According to r2SCAN on r2SCAN+rVV10 geometries, a free-standing (101) film of 8 cation layers cut from polar orthorhombic (Pca21) Hf0.5Zr0.5O2 (polar axis c, Hf and Zr in alternate planes, with 1 × (O replaced by NH) on each face per 37 Å² cell) (remark: not checked against measurements; includes the effect of the field from its faces' net charge; the bare film is only metastable; it may have no barrier to the lower form; only metastable) has an energy change from the bare film (per O replaced by NH, taking up NH3 and giving off H2O, negative if favorable) of 1.015 eV.
At the r2SCAN+rVV10 level, a freestanding HfO₂ membrane with (101) faces and 6 cation layers, derived from the polar oIII polymorph (Pca2_1) (polar axis along c, 1×2 supercell, 1 O²⁻ transferred from the negative to the positive surface per 73 Å²) (remark: not checked against measurements; the bare film is only metastable) shows an energy change from the bare film (per pair of charges put on the faces, negative if favorable) of -1.864 eV and a change in ionisation energy from the bare film (from the bulk band edge, mean of both faces) of 0.15 eV.